DFT results

KAsSeO<sub>6</sub> [No. 149]; r²SCAN; density-of-states mass of conduction electrons 0.70 m_0; effective density of states for electrons at T = 300 K 1.5e+19 per cm³; energy separation to the next conduction band 2.07 eV; valence-band hole effective mass 11 m_0; m*<sub>DOS</sub>,h 28 m_0; valence band effective density of states N<sub>v</sub> at 300 K 3.8e+21 per cm³
rock-salt BaSe [No. 225]; r2SCAN+rVV10; density-of-states mass of conduction electrons 1.0 m_0; effective density of states for electrons at T = 300 K 2.6e+19 per cm³; energy separation to the next conduction band 3.38 eV; valence-band hole effective mass 0.78 m_0; m*<sub>DOS</sub>,h 2.3 m_0; valence band effective density of states N<sub>v</sub> at 300 K 8.5e+19 per cm³
Ho<sub>2</sub>TbRb<sub>3</sub>Se<sub>6</sub> [No. 12]; r2SCAN+rVV10; density-of-states mass of conduction electrons 1.3 m_0; effective density of states for electrons at T = 300 K 3.7e+19 per cm³; energy separation to the next conduction band 0.37 eV; valence-band hole effective mass 0.72 m_0; m*<sub>DOS</sub>,h 1.4 m_0; valence band effective density of states N<sub>v</sub> at 300 K 4.2e+19 per cm³
CsBBr<sub>4</sub> [No. 63]; r2SCAN+rVV10; density-of-states mass of conduction electrons 2.0 m_0; effective density of states for electrons at T = 300 K 6.9e+19 per cm³; energy separation to the next conduction band 0.10 eV; valence-band hole effective mass 6.5 m_0; m*<sub>DOS</sub>,h 9.3 m_0; valence band effective density of states N<sub>v</sub> at 300 K 7.2e+20 per cm³
FeBr<sub>2</sub> [No. 72]; r2SCAN+U+rVV10; density-of-states mass of conduction electrons 11 m_0; effective density of states for electrons at T = 300 K 9.6e+20 per cm³; separation between the lowest conduction band and the next one of the same spin 0.17 eV; valence-band hole effective mass 5.4 m_0; m*<sub>DOS</sub>,h 8.4 m_0; valence band effective density of states N<sub>v</sub> at 300 K 6.1e+20 per cm³
Cr<sub>3</sub>InZn<sub>2</sub>S<sub>8</sub> [No. 166]; r²SCAN; density-of-states mass of conduction electrons 1.3 m_0; effective density of states for electrons at T = 300 K 3.9e+19 per cm³; separation between the lowest conduction band and the next one of the same spin 0.02 eV; valence-band hole effective mass 2.8 m_0; m*<sub>DOS</sub>,h 5.1 m_0; valence band effective density of states N<sub>v</sub> at 300 K 2.9e+20 per cm³
C9H10N4O2S [P-1]; r2SCAN+rVV10; density-of-states mass of conduction electrons 11 m_0; effective density of states for electrons at T = 300 K 8.8e+20 per cm³; energy separation to the next conduction band 0.10 eV; valence-band hole effective mass 3.5 m_0; m*<sub>DOS</sub>,h 4.8 m_0; valence band effective density of states N<sub>v</sub> at 300 K 2.6e+20 per cm³
Bi<sub>9</sub>Si<sub>6</sub>O<sub>26</sub> [No. 1]; r²SCAN; density-of-states mass of conduction electrons 3.4 m_0; effective density of states for electrons at T = 300 K 1.6e+20 per cm³; separation between the lowest conduction band and the next one of the same spin 2.87 eV; energy distance to the bottom of the conduction band of opposite spin 2.94 eV; valence-band hole effective mass 4.7 m_0; m*<sub>DOS</sub>,h 5.8 m_0